Computed values

clean copper (100) surface, ordered monolayer of the phosphonic acid C18H39O3P (R-PO(OH)2 → RPO3* + H2, R = octadecyl), 4.51 molecules/nm², 2 per cell by r²SCAN+rVV10 on rev-vdW-DF2 geometries (remark: this kind of calculation missed its lab check; such changes were mostly too negative) -> overlayer-induced change in work function ΔW 0.06 eV
clean molybdenum (110) surface, ordered monolayer of the thiol C12H10S (R-SH → RS* + ½ H2, R = biphenyl-4-yl), 4.77 molecules/nm², 2 per cell by rev-vdW-DF2 (remark: this kind of calculation missed its lab check; such changes were mostly too negative) -> overlayer-induced change in work function ΔW -1.65 eV
TiO2(101) (anatase, clean surface), ordered monolayer of the sulfonic acid C12H26O3S (R-SO3H → RSO3* + H*, R = dodecyl, H* on a surface anion), 2.58 molecules/nm², 1 per cell by rev-vdW-DF2 (remark: this kind of calculation missed its lab check; such changes were mostly too negative) -> work function shift ΔΦ on coating (vacuum-level step, excluding band bending) -0.15 eV
α-Al2O3 (surface orientation (0001), no adsorbates), ordered monolayer of the amine C6H7N (R-NH2 → RNH2*, R = phenyl), 2.56 molecules/nm², 1 per cell by optB88-vdW on rev-vdW-DF2 geometries (remark: this kind of calculation missed its lab check; such changes were mostly too negative) -> work function shift ΔΦ on coating (vacuum-level step, excluding band bending) -1.26 eV
clean iridium (111) surface, ordered monolayer of the carboxylic acid C19H38O2 (R-COOH → RCOO* + ½ H2, R = octadecyl), 3.93 molecules/nm², 1 per cell by rev-vdW-DF2 (remark: this kind of calculation missed its lab check; such changes were mostly too negative) -> overlayer-induced change in work function ΔW -2.08 eV
silanol-terminated (101) alpha-cristobalite SiO2 with 4.9 Q³ Si-OH sites per nm², ordered monolayer of the silanetriol C11H26O4Si (O-H* + R-Si(OH)3 → O-Si(OH)2R* + H2O, R = 11-hydroxyundecyl), 4.9 molecules/nm², 2 per cell by rev-vdW-DF2 (remark: this kind of calculation missed its lab check; such changes were mostly too negative; the silanes aren't cross-linked) -> work function shift ΔΦ on coating (vacuum-level step, excluding band bending) 1.10 eV
clean tungsten (110) surface, ordered monolayer of the phosphonic acid C2H7O3P (R-PO(OH)2 → RPO3H* + ½ H2, R = ethyl), 4.04 molecules/nm², 2 per cell by BEEF-vdW on rev-vdW-DF2 geometries (remark: this kind of calculation missed its lab check; such changes were mostly too negative) -> overlayer-induced change in work function ΔW -2.86 eV
bare Ag(111), ordered monolayer of the carboxylic acid C13H26O2 (R-COOH → RCOO* + ½ H2, R = dodecyl), 5.56 molecules per nm², 2 per cell by optB88-vdW on rev-vdW-DF2 geometries (remark: this kind of calculation missed its lab check; such changes were mostly too negative; noisy by about 0.05 eV) -> overlayer-induced change in work function ΔW -0.28 eV
clean tantalum (110) surface, ordered monolayer of the carboxylic acid C5H10O2 (R-COOH → RCOO* + ½ H2, R = butyl), 4.35 molecules/nm², 1 per cell by BEEF-vdW on rev-vdW-DF2 geometries (remark: this kind of calculation missed its lab check; such changes were mostly too negative; a carboxylate has bent over, and binds through its carbon too) -> overlayer-induced change in work function ΔW -1.53 eV
pristine m-HfO2(001), ordered monolayer of the phosphonic acid C10H6F17O3P (R-PO(OH)2 → RPO3H* + H*, R = 1H,1H,2H,2H-perfluorodecyl, H* on a surface anion), 2.53 molecules/nm², 2 per cell by r²SCAN+rVV10 on rev-vdW-DF2 geometries (remark: this kind of calculation missed its lab check; such changes were mostly too negative; protons moved, so the layer isn't quite the equation's product; includes a rearrangement of the surface) -> work function shift ΔΦ on coating (vacuum-level step, excluding band bending) -0.63 eV
clean (111) facet of Cu2O, ordered monolayer of the phosphonic acid C12H11O3P (R-PO(OH)2 → RPO3H* + H*, R = biphenyl-4-yl, H* on a surface anion), 3.23 molecules/nm², 1 per cell by BEEF-vdW on rev-vdW-DF2 geometries (remark: this kind of calculation missed its lab check; such changes were mostly too negative; a non-stoichiometric surface may be more stable; includes a rearrangement of the surface) -> work function shift ΔΦ on coating (vacuum-level step, excluding band bending) -0.79 eV
clean ruthenium (0001) surface, ordered monolayer of the alcohol C12H26O (R-OH → RO* + ½ H2, R = dodecyl), 3.97 molecules/nm², 1 per cell by optB88-vdW on rev-vdW-DF2 geometries (remark: this kind of calculation missed its lab check; such changes were mostly too negative; noisy by about 0.05 eV) -> overlayer-induced change in work function ΔW -2.00 eV
bare Co(0001), ordered monolayer of the alkyne C14H26 (R-C≡CH → RCC* + ½ H2, R = dodecyl), 3.81 molecules per nm², 1 per cell by BEEF-vdW on rev-vdW-DF2 geometries (remark: this kind of calculation missed its lab check; such changes were mostly too negative) -> overlayer-induced change in work function ΔW -1.01 eV
bare wurtzite ZnO(10-10), ordered monolayer of the thiol C10H5F17S (R-SH → RS* + H*, R = 1H,1H,2H,2H-perfluorodecyl, H* on a surface anion), 2.39 molecules per nm², 2 per cell by BEEF-vdW on rev-vdW-DF2 geometries (remark: this kind of calculation missed its lab check; such changes were mostly too negative) -> work function shift ΔΦ on coating (vacuum-level step, excluding band bending) -0.19 eV
clean (100) facet of TiN, ordered monolayer of the phosphonic acid C8H19O3P (R-PO(OH)2 → RPO3H* + ½ H2, R = octyl), 3.2 molecules/nm², 2 per cell by rev-vdW-DF2 (remark: this kind of calculation missed its lab check; such changes were mostly too negative) -> overlayer-induced change in work function ΔW 0.32 eV
bare monoclinic WO3(001), ordered monolayer of the thiol C12H26S (R-SH → RS* + H*, R = dodecyl, H* on a surface anion), 3.69 molecules per nm², 2 per cell by BEEF-vdW on rev-vdW-DF2 geometries (remark: this kind of calculation missed its lab check; such changes were mostly too negative; protons moved, so the layer isn't quite the equation's product) -> work function shift ΔΦ on coating (vacuum-level step, excluding band bending) -1.83 eV
pristine m-ZrO2(-111), ordered monolayer of the thiol C12H10S (R-SH → RS* + H*, R = biphenyl-4-yl, H* on a surface anion), 2.25 molecules/nm², 1 per cell by BEEF-vdW on rev-vdW-DF2 geometries (remark: this kind of calculation missed its lab check; such changes were mostly too negative) -> work function shift ΔΦ on coating (vacuum-level step, excluding band bending) -0.45 eV